Calculated properties

According to r2SCAN+U, CuNi2(PO4)2 (P-1) has a me* of 12.00 m0.

At the DFT (r2SCAN) level, Ga₂MgNi₂ (P4/mbm) shows an ε1 at 633 nm of -2.0 and an ε″(633 nm) of 18.

At the r2SCAN+rVV10 level, F₂La₂N (P-3m1) shows a CIELAB lightness of 37, a CIE 1976 a* coordinate of 15, a CIELAB b* of -10 and a CIE 1976 a,b chroma of 18.

At the r2SCAN+U+rVV10 level, Cl₆MnSr₂ (P2₁/c) shows a mean Bader effective charge QB of Sr of 1.65 e, a mean Bader effective charge QB of Mn of 1.43 e and a mean Bader effective charge QB of Cl of -0.79 e.

According to DFT (r2SCAN), GaLiSe₄Zn₂ (I-42m) has a me* of 0.19 m0.

At the DFT (r2SCAN) level, CdNpO₆Sc (P-31c) shows an atomic volume of 14 A^3/atom.

At the r2SCAN+U level, CdCoF6 (R-3) shows an elastic tensor component C11 of 55.6 GPa, an elastic tensor component C12 of 8.6 GPa, an elastic tensor component C13 of 29.0 GPa, an elastic tensor component C33 of 74.9 GPa, an elastic tensor component C44 of 36.4 GPa and an elastic tensor component C14 of -16.1 GPa.

At the r2SCAN+rVV10 level, C10H10N2O6 (P21/c) shows a nearest-neighbour H–O distance of 1.01 angstrom, a nearest-neighbour H–N distance of 1.03 angstrom, a nearest-neighbour C–H distance of 1.08 angstrom and a nearest-neighbour C–O distance of 1.23 angstrom.

According to r2SCAN+rVV10, Cd₂H₂O₃ (P-3m1) has a nearest-neighbour O–H distance of 0.96 angstrom and a nearest-neighbour Cd–O distance of 2.28 angstrom.

At the DFT (r2SCAN) level, Pd₃Pt (I4/mmm) shows a total DOS at the Fermi energy calculated with SOC of 1.39 per eV per atom.

At the DFT (r2SCAN) level, Sm3TlC (Pm-3m) shows an atomic volume of 26 A^3/atom.

According to DFT (r2SCAN), Rb2LiRuF6 (Fm-3m) has an electron density-of-states effective mass of 35 m0, a 300 K effective density of conduction-band states NC of 5.2e+21 cm⁻³, an energy of the next same-spin conduction band above the lowest conduction band of 1.42 eV, a hole mass of 12 m0, a hole density-of-states effective mass of 11 m0 and an effective valence band density of states (300 K) of 8.6e+20 cm⁻³.